At the r2SCAN level, trigonal TaSiC$_{2}$ [P3m1, No. 156] shows a volume of 12.3 Å³/atom.
According to r2SCAN, trigonal Sn$_{5}$Ge$_{10}$Pb [P3m1, No. 156] has a volume of 27.7 Å³/atom.